Computed values

According to rev-vdW-DF2, BBr₂(ads) on Mo(111) (remark: some starts fell apart, so it may be short-lived) has a q_ads (Bader) of -0.84 e, a work function change upon adsorption at one adsorbate per 1.2 nm² of 0.12 eV and a largest harmonic frequency of the adsorbed species of 548 cm^-1.
According to rev-vdW-DF2, O-precovered Ru(10-15) (8.9 O per nm²) with adsorbed CH₂OH (in-plane cell area 1.35 nm²) (remark: the search may have missed a lower arrangement of the layer) has a q_ads (Bader) of 0.06 e, a work function change upon adsorption, ΔΦ of -0.25 eV and a largest harmonic frequency of the adsorbed species of 3371 cm^-1.
At the rev-vdW-DF2 level, Cu(acac) adsorbed on Al/Cu-terminated η2-CuAl(001) (axes b < c < a) (acac: acetylacetonate) shows a q_ads (Bader) of -2.15 e, a work function change upon adsorption at one adsorbate per 1.23 nm² of -0.04 eV and a largest harmonic frequency of the adsorbed species of 3051 cm^-1.
At the r2SCAN+rVV10 level, O3 adsorbed on chlorinated α-Al2O3(0001), with 5.1 terminal Cl and 5.1 bridging OH per nm² (coverage 0.73 per nm², intact) shows an adsorbate net charge from Bader analysis of -0.06 e and an adsorbate-induced shift of the vacuum level of -0.28 eV.
According to rev-vdW-DF2, AlCl₃ adsorbed on an Al/Ni-terminated NiAl(110) slab already carrying 3.0 Me-amd per nm² (1.64 nm² cell, Me-amd: N,N'-dimethylacetamidinate) has a q_ads (Bader) of -0.38 e, a work function change upon adsorption, ΔΦ of 0.70 eV and a largest harmonic frequency of the adsorbed species of 417 cm^-1.
At the rev-vdW-DF2 level, CH₃N adsorbed on the Al/Ru-terminated RuAl(110) surface shows a q_ads (Bader) of -0.92 e, a work function change upon adsorption at one adsorbate per 1.01 nm² of -0.32 eV and a largest harmonic frequency of the adsorbed species of 2967 cm^-1.